Simulation summary

At the HISS+SOC level, Sb3GaP4 (P3m1) shows a V/N of 31.3 Å³/atom.

At the MACE-MPA-0 (machine-learned potential) level, Au2WNb2 (I4/mmm) (remark: without LO-TO splitting) shows a highest phonon wavenumber at q = 0 (without LO–TO splitting) of 171 cm^-1.

According to DFT-r2SCAN, AlSiP (P3m1) has an a of 3.860 Å, a length of lattice vector c of 9.520 Å, a crystal density of 2.326 g/cm³, a mean nearest-neighbour (NN) spacing of 2.335 Å, a distance from silicon to the closest atom in its first coordination shell of 2.288 Å and a first-shell Si bond distance (max.) of 2.474 Å.

At the vdW-DF-cx level, NiPdAg2O4 (P2/m) (-1% biaxial strain in the (001) plane) shows a V/N of 12.4 Å³/atom.

At the SevenNet-l3i5 (machine-learned potential) level, MoCo4Rh2Ga (P4/mmm) shows a C44 of 111.3 GPa, a highest Γ-point phonon frequency of the simulation cell of 247.8 cm^-1, a mixing enthalpy with respect to P4/mmm MoRh6Ga and P4/mmm MoCo6Ga of 17.82 meV/atom, a Hill-averaged Poisson ratio of 0.311, an isotropic aggregate V_P of 4.917 km s⁻¹ and an aggregate shear-wave velocity V_S of 2.574 km s⁻¹.

At the MS-B86bl level, AuIrS2 (R-3m) shows a V/N of 19.2 Å³/atom.

According to HSEsol, AgCuNb4 (P4mm) has a D(E) averaged from about 0.4 eV below to about 0.4 eV above E_F of 0.566 states/eV per atom and a mixing enthalpy with respect to P4/nmm Nb2Cu and P4/nmm Nb2Ag of 5.465 meV/atom.

At the DFT-r2SCAN level, CdMgTeS (Pm) shows a V/N of 29.4 Å³/atom.

According to DFT-PBEsol, Mg2CaSe3 (Immm) has an average electron effective mass of 0.17 m0.

According to DFT-PBEsol, MoNbN (P4/nmm) (+1% biaxial strain in the (001) plane) has a V/N of 12.3 Å³/atom.

At the SCAN level, Ti4TaC5 (I4/m) (remark: doubtful: it includes the strain energy of another functional's geometry) shows a ΔE_f of -0.99 eV per atom.

At the MACE-MPA-0 (machine-learned potential) level, Ba3Sc2O7 (I4/mmm) shows a C44 of 29.23 GPa, a Hill-averaged Poisson ratio of 0.316, an isotropic aggregate V_P of 5.280 km s⁻¹, an aggregate shear-wave velocity V_S of 2.739 km s⁻¹ and a Debye temperature (elastic) of 361.3 K.

According to DFT-HSE06, Al2Ni2Ba (C2/m) has a calculated E_gap of 0.00 eV.

According to HSE12s, Al2ZnNiIr2Ta3 (Amm2) has a V/N of 15.0 Å³/atom.

At the DFT-PBEsol level, Ti3WC4 (I4/mmm) shows a resistivity ρ at 300 K of 20.7 uOhm cm.

At the MS0 level, BaAg2GaGe (I4mm) shows a ΔE_f of -0.39 eV per atom.